Simulation summary

r2SCAN+rVV10 predicts that a freestanding MgO thin film with (110) surfaces and 10 cation layers derived from the Fm-3m rocksalt structure (clean surface) (remark: not checked against measurements) has a surface stress along the 2.96 Å cell edge (tensile positive) of -4.73 N/m, a surface stress τ transverse to the 2.96 Å unit-cell edge (τ > 0 tensile) of 6.98 N/m and an absolute off-diagonal component of the surface stress tensor, with one axis along the 2.96 Å cell edge of 0.00 N/m.